formula	system	theory	remark	result
clean W(110) surface	Co atom (in C11H10Co2O5; bonded to 5 C and Co, and to W of the surface) of the adsorbed product of the step CCTBA → CO* + C11H10Co2O5* (CCTBA dissociates at its Co-C bond), areal coverage of 0.88 per square nanometer	r²SCAN+rVV10	the product may have lower forms	distance from Co to its nearest bonded C neighbour 1.75 angstrom; distance from Co to its farthest bonded C neighbor 2.24 angstrom; Co-Co bond distance 2.52 angstrom; adsorbate–substrate bond distance d(Co–W) 2.69 angstrom; z − z(top heavy atom of the adsorbate-free surface) 2.3 angstrom
clean Rh(111) surface	Co atom (bonded to 3 C and Co, and to Rh of the surface) of intact adsorbed dicobalt hexacarbonyl tert-butylacetylene, areal coverage of 1.01 per square nanometer	r²SCAN+rVV10	partly dissociated, with a bond stretched by over 18%; at best metastable, as a reacted form is lower	distance from Co to its nearest bonded C neighbour 1.73 angstrom; distance from Co to its farthest bonded C neighbor 1.88 angstrom; Co-Co bond distance 2.71 angstrom; adsorbate–substrate bond distance d(Co–Rh) 2.59 angstrom; z − z(top heavy atom of the adsorbate-free surface) 2.1 angstrom